- Si surface vacancy on FeB-structured TiSi(010) with mixed Si–Ti termination, ideal cut: DFT (r2SCAN) (remark: not checked against measurements; uses lower magnetic states in which it wasn't relaxed; this ideal face wouldn't be stable in equilibrium) E_form^eff (T = 300 °C, vs. bulk crystal at exact stoichiometry) 1.33 eV
- the Si vacancy on Rh/Si-terminated MnP-type RhSi(101), top atoms shifted to the lowest form found in the cut's own cell: DFT (r2SCAN) (remark: not checked against measurements; uses lower magnetic states in which it wasn't relaxed) E_form^eff (T = 300 °C, vs. bulk crystal at exact stoichiometry) 0.88 eV
- Rh(ads) on the CsCl-type RhAl(100) surface (Al termination), ideal cut, lowest-energy termination: RPBE (remark: not checked against measurements; uses lower magnetic states in which it wasn't relaxed; this ideal face wouldn't be stable in equilibrium) E_form^eff (T = 300 °C, vs. bulk crystal at exact stoichiometry) -0.46 eV
- Al2Ca in Fd-3m, complex of one Ca atom on an Al site and one Al vacancy: DFT (PBEsol) (remark: the same calculation in r2SCAN missed its lab check on diffusion in compounds) effective energy of formation of the defect at 300 °C, stoichiometric crystal 2.63 eV
- Cu adatom on Al-terminated θ-CuAl2(001), ideal cut, lowest-energy termination: RPBE (remark: not checked against measurements) E_form^eff (T = 300 °C, vs. bulk crystal at exact stoichiometry) 0.47 eV
- the Sc adatom on Al-terminated L12 Al3Sc(110), ideal cut, lowest-energy termination: DFT (r2SCAN) (remark: not checked against measurements; its lowest form is Sc on Al's site plus Al adatom; uses lower magnetic states in which it wasn't relaxed) E_form^eff (T = 300 °C, vs. bulk crystal at exact stoichiometry) 0.83 eV
- ZrAl in Cmcm, Al on Zr's site paired with one Zr vacancy: RPBE (remark: the same calculation in r2SCAN missed its lab check on diffusion in compounds; its lowest form is Al vacancy plus 2 × Al on Zr's site) effective energy of formation of the defect at 300 °C, stoichiometric crystal 3.60 eV
- hafnium disilicide in Cmcm, Si self-interstitial (Si_{i}): DFT (PBEsol) (remark: not checked against measurements) effective energy of formation of the defect at 300 °C, stoichiometric crystal 3.49 eV
- Al adatom on Al3Li(110) (L12 structure, Al/Li-terminated), top atoms shifted to the lowest form found in the cut's own cell: DFT (PBEsol) (remark: not checked against measurements; its lowest form is Al on Li's site plus Li adatom; this form of the face wouldn't be stable in equilibrium) E_form^eff (T = 300 °C, vs. bulk crystal at exact stoichiometry) 0.39 eV
- yttrium monosilicide in Cmcm, paired Y and Si vacancies: DFT (r2SCAN) (remark: this method missed its lab check on diffusion in compounds; uses lower magnetic states in which it wasn't relaxed) effective energy of formation of the defect at 300 °C, stoichiometric crystal 3.45 eV
- Si monovacancy on the mixed Nb–Si termination of C40-phase NbSi2(11-20), ideal cut, lowest-energy termination: DFT (r2SCAN) (remark: not checked against measurements; its lowest form is Si vacancy plus Si on Nb's site plus Nb on Si's site; this ideal face wouldn't be stable in equilibrium) E_form^eff (T = 300 °C, vs. bulk crystal at exact stoichiometry) 1.18 eV
- Al3Lu in Pm-3m, Lu vacancy (V_{Lu}): RPBE (remark: the same calculation in r2SCAN missed its lab check on diffusion in compounds) effective energy of formation of the defect at 300 °C, stoichiometric crystal 1.10 eV